| crystal | symmetry | system | theory | remark | result |
|---|---|---|---|---|---|
| MgSc2Se | No. 166 | (11-20)-oriented surface, thickness t = 3.6 Å | r2SCAN+D3(BJ)-ATM | - | near-Fermi-level density of states (DOS, window half-width ≈ 0.2 eV) 1.392 states/eV per atom |
| Rh2B | No. 58 | (001)-oriented surface, thickness t = 9.4 Å | BLYP | - | near-Fermi-level density of states (DOS, window half-width ≈ 0.2 eV) 1.078 states/eV per atom |
| LaRh2SbAs | No. 129 | (100)-oriented surface, thickness t = 8.8 Å | HSE | - | near-Fermi-level density of states (DOS, window half-width ≈ 0.2 eV) 0.310 states/eV per atom |
| BaPbHf2O6 | Imm2 | N substituting for O (site 1 of 3), 1 in 18 | r²SCAN | - | net μ_spin per cell 0.999 Bohr magnetons; maximum site-projected spin moment 0.478 Bohr magnetons |
| UNCl | No. 129 | (100)-oriented surface, thickness t = 15.3 Å | GGA-PBEsol | - | average nearest-neighbour interatomic distance 2.439 angstrom; film thickness measured between the outermost atomic centers 13.39 angstrom; smallest interatomic separation 2.117 angstrom |
| NiCu5Al4 | P3m1 | Sn substituting for Al (site 1 of 4), 25% Sn | r²SCAN | doubtful | net μ_spin per cell 0.534 Bohr magnetons; maximum site-projected spin moment 0.610 Bohr magnetons |
| Be2SeTe | I-42d | (110) surface, 7.6 Å film | r²SCAN | - | ionization potential (IP) 5.9 eV |
| ordered Mg0.25Cd0.75S0.75Se0.25 | No. 156 | neutral V_Cd (site 3 of 3), supercell of 32 atoms | GGA-PBEsol | doubtful | computed largest energy gap near the Fermi level 1.240 eV |
| La2AuAl7 | No. 99 | Si_Al (site 2 of 5), 1/28 substitution | r²SCAN | - | substitution energy 0.1 eV |
| YRh2Ga2 | No. 129 | (100)-oriented surface, thickness t = 8.4 Å | LDA | - | vacuum work function 4.0 eV |
| G-phase MnAl12 | - | Re_Mn, 1/4 substitution | HSE | - | substitution energy -2.7 eV |
| Hf3Te2 | No. 139 | 2D sheet, 2 layers thick | r2SCAN+D3(BJ) | - | energy of cleavage 0.6 J/m² |
| ScPd2Ni | No. 123 | neutral Pd_Sc, supercell of 32 atoms | GGA-PBEsol | - | average outward movement of the atoms coordinating the defect site -0.030 angstrom; largest displacement magnitude among host-lattice atoms 0.075 angstrom |
| Cs2SrZn2S4 | C2/m | - | optB88-vdW | doubtful: it includes the strain energy of another functional's geometry | formation energy from the elements -1.4 eV atom⁻¹ |
| Ir4Rh5Ni | No. 123 | - | HSE | - | computed band gap 0.0 eV |
| ordered Cd0.6Hg0.2Zn0.2S | No. 1 | Ga_Cd (site 1 of 3), 1/9 substitution | HSE | - | computed largest energy gap near the Fermi level 1.565 eV; computed HOMO-LUMO gap 0.000 eV |